Q: What does r²SCAN+rVV10 give for tetragonal Fe10Li9Se12S8 in I-4, tetragonal (remark: the magnetic order is undecided)?
A: The largest atomic moment is 3.44 μB, the magnetisation is 0.00 T, the size of the spin polarisation at Fermi level is 3 % and the lead of parallel spins over the best other order is -445 meV per magnetic atom.

Task: estimate the r²SCAN result for LuYCo2C2 in Pmmm.
Answer: largest atomic moment 1.34 μB, magnetisation 0.00 T, size of the spin polarisation at Fermi level 0.00 % and lead of parallel spins over the best other order -52 meV per magnetic atom

Q: What does r²SCAN give for rhombohedral InMn6Nb2Ti4 in R-3m, rhombohedral?
A: The largest atomic moment is 2.97 μB, the magnetisation is 0.13 T and the size of the spin polarisation at Fermi level is 17 %.

Task: estimate the r²SCAN result for cubic SnNi2O4 in Fd-3m, cubic.
Answer: largest atomic moment 1.64 μB, magnetisation 0.00 T and lead of parallel spins over the best other order -8 meV per magnetic atom

Task: estimate the r²SCAN+rVV10 result for monoclinic NbSnF6 in P21/c, monoclinic.
Answer: largest atomic moment 0.45 μB, magnetisation 0.00 T and lead of parallel spins over the best other order -2 meV per magnetic atom

Task: estimate the r²SCAN+rVV10 result for tetragonal NbSeF2 in P4/mmm, tetragonal.
Answer: largest atomic moment 0.51 μB, magnetisation 0.00 T, size of the spin polarisation at Fermi level 0.00 % and lead of parallel spins over the best other order -17 meV per magnetic atom

Task: estimate the r²SCAN+U+rVV10 result for tetragonal FeGeF7 in P42/mmc, tetragonal.
Answer: largest atomic moment 3.80 μB, magnetisation 0.00 T and lead of parallel spins over the best other order -1 meV per magnetic atom

Q: What does r²SCAN give for cubic Os3La2NaO11 in Pn-3, cubic?
A: The largest atomic moment is 0.63 μB, the magnetisation is 0.00 T and the lead of parallel spins over the best other order is -63.6 meV per magnetic atom.

Q: What does r²SCAN give for monoclinic MoMn3N4 in C2/m, monoclinic?
A: The largest atomic moment is 3.89 μB, the magnetisation is 0.00 T, the size of the spin polarisation at Fermi level is 0.00 % and the lead of parallel spins over the best other order is -168 meV per magnetic atom.

Q: What does r²SCAN+U give for cubic cobalt dioxide in Ia-3, cubic?
A: The largest atomic moment is 2.79 μB, the magnetisation is 0.00 T and the lead of parallel spins over the best other order is -658.5 meV per magnetic atom.

Q: What does r²SCAN+U give for monoclinic NiZnCu2O5 in C2/m, monoclinic?
A: The largest atomic moment is 1.52 μB, the magnetisation is 0.26 T and the size of the spin polarisation at Fermi level is 100 %.

Q: What does r²SCAN+U give for triclinic AlVO5B in P-1, triclinic (remark: the magnetic order is undecided)?
A: The largest atomic moment is 0.78 μB, the magnetisation is 0.00 T and the lead of parallel spins over the best other order is 0.0 meV per magnetic atom.

Task: estimate the r²SCAN result for monoclinic MnZnCuCaSe4 in Cm, monoclinic.
Answer: largest atomic moment 4.37 μB, magnetisation 0.00 T, size of the spin polarisation at Fermi level 0.00 % and lead of parallel spins over the best other order -113 meV per magnetic atom

Task: estimate the r²SCAN+rVV10 result for tetragonal Cr2ZnRb2Se4 in P42/nnm, tetragonal.
Answer: largest atomic moment 3.50 μB, magnetisation 0.39 T and lead of parallel spins over the best other order 26 meV per magnetic atom

Task: estimate the r²SCAN result for LaMn3Au2 in P6/mmm (remark: the magnetic order is undecided).
Answer: largest atomic moment 4.08 μB, magnetisation 0.00 T, size of the spin polarisation at Fermi level 0.00 % and lead of parallel spins over the best other order -110 meV per magnetic atom

Task: estimate the r²SCAN+rVV10 result for RuO3 in Immm.
Answer: largest atomic moment 1.04 μB, magnetisation 0.09 T and size of the spin polarisation at Fermi level 43 %

Task: estimate the r²SCAN+U+rVV10 result for monoclinic CoSbO6P in P2/c, monoclinic.
Answer: largest atomic moment 2.61 μB, magnetisation 0.00 T and lead of parallel spins over the best other order -3 meV per magnetic atom

Task: estimate the r²SCAN+U+rVV10 result for CrTiF8 in P-1 (remark: the magnetic order is undecided).
Answer: largest atomic moment 1.55 μB, magnetisation 0.19 T and lead of parallel spins over the best other order 0.0 meV per magnetic atom

Q: What does r²SCAN+U+rVV10 give for CrSnF7 in P21/c (remark: the magnetic order is undecided)?
A: The largest atomic moment is 2.39 μB, the magnetisation is 0.33 T and the lead of parallel spins over the best other order is 0.0 meV per magnetic atom.

Q: What does r²SCAN+U give for rhombohedral Mo3AlO6 in R-3, rhombohedral?
A: The largest atomic moment is 1.72 μB, the magnetisation is 0.00 T and the lead of parallel spins over the best other order is -317 meV per magnetic atom.

Q: What does r²SCAN give for cubic ZnCo2Ti in Fm-3m, cubic?
A: The largest atomic moment is 1.15 μB, the magnetisation is 0.00 T, the size of the spin polarisation at Fermi level is 0.00 % and the lead of parallel spins over the best other order is -40 meV per magnetic atom.

Task: estimate the r²SCAN+rVV10 result for monoclinic CrZn2S4 in Cm, monoclinic (remark: the magnetic order is undecided).
Answer: largest atomic moment 2.79 μB, magnetisation 0.26 T, size of the spin polarisation at Fermi level 100 % and lead of parallel spins over the best other order 0.0 meV per magnetic atom

Task: estimate the r²SCAN result for KCaFeRu3P4 in Pmm2.
Answer: largest atomic moment 1.64 μB, magnetisation 0.00 T, size of the spin polarisation at Fermi level 0.00 % and lead of parallel spins over the best other order -85 meV per magnetic atom

Q: What does r²SCAN give for cubic PdFe2Nb3 in Fd-3m, cubic (remark: the magnetic order is undecided)?
A: The largest atomic moment is 2.70 μB, the magnetisation is 0.43 T, the size of the spin polarisation at Fermi level is 5 % and the lead of parallel spins over the best other order is 2 meV per magnetic atom.